{"formula": "C6H14CuN4O12", "sg": "P-1", "xc": "r²SCAN", "remark": "doubtful: it includes the strain energy of another functional's geometry", "ΔEf [eV per atom]": -0.85}
{"formula": "orthorhombic Be2Hg3S4Se", "sg": "No. 44", "xc": "r²SCAN", "ΔEf [eV per atom]": -0.50}
{"formula": "trigonal HfTi4Se10 (hafnium titanium selenide)", "sg": "No. 164", "xc": "r²SCAN+D3(BJ)", "ΔEf [eV per atom]": -1.35}
{"formula": "orthorhombic LaPdPtGe2 (lanthanum palladium platinum germanide)", "sg": "No. 22", "case": "F222 ordering", "xc": "r²SCAN", "ΔEf [eV per atom]": -0.92}
{"formula": "monoclinic intermetallic MnCoPtAu6", "sg": "No. 8", "xc": "LDA", "remark": "doubtful: it includes the strain energy of another functional's geometry", "ΔEf [eV per atom]": 0.14}
{"formula": "MoNbAs3", "sg": "C2/m", "xc": "r²SCAN", "ΔEf [eV per atom]": -0.40}
{"formula": "trigonal In2Fe2STe3", "sg": "No. 156", "xc": "LDA", "remark": "doubtful: it includes the strain energy of another functional's geometry", "ΔEf [eV per atom]": 0.08}
{"formula": "LaAuZnSb2", "sg": "P3m1", "xc": "HSE06", "ΔEf [eV per atom]": -0.71}